α-cristobalite SiO2(101) with 4.9 single silanols per nm², band of the antisymmetric C-H stretch of CH3 bonded to C (2 modes per cell) at the reacting site after the step O-H* + Ru(EtCp)(dmpd) → O-Ru(EtCp)* + Hdmpd (dmpd = 2,4-dimethylpentadienyl), 1.6 nm² cell / r2SCAN+rVV10 (remark: the product may have lower forms) / avg. bond length (stretching bonds): 1.093 Å / Cartesian force constant of the bonded pair projected onto the bond axis: 29.9 eV/Å²
Si(001)-(2×1) surface terminated with hydrogen except at the reaction site, band of the Ge-Si stretch of SiH3 bonded to Ge (2 modes per cell) at the reacting site after the step Si2H6(g) → SiH3* + SiH3* (at neighbouring atoms of two dimers in one row (bare Ge and bare Ge)), simulation cell of 2.4 nm² / DFT (PBEsol) (remark: the product may have lower forms) / avg. bond length (stretching bonds): 2.379 Å
fully passivated Ge(100)-2×1 with one OH on each dimer atom along one side of the row and one H on each along the other, band of the antisymmetric N-C stretch of CH3 bonded to N (mixed with the skeletal bend at Hf bonded to three N and O; 3 modes per cell) at the reacting site after the step O-H* + Hf(NMe2)4 → O-Hf(NMe2)3* + HNMe2, simulation cell of 1.3 nm² / rev-vdW-DF2 (remark: the product may have lower forms) / avg. bond length (stretching bonds): 1.456 Å
hydroxyl-covered (0001) face of alpha-Al₂O₃ with 15.3 bridged OH groups/nm², band of the O-H stretch of weakly hydrogen-bonded OH bonded to two Al (the lower in wavenumber of 2 such; one mode per cell) at the reacting site after the step O-H* + SiMe2(NMe2)2 → O-SiMe2(NMe2)* + HNMe2, simulation cell of 1.4 nm² / rev-vdW-DF2 (remark: the product may have lower forms) / avg. bond length (stretching bonds): 0.968 Å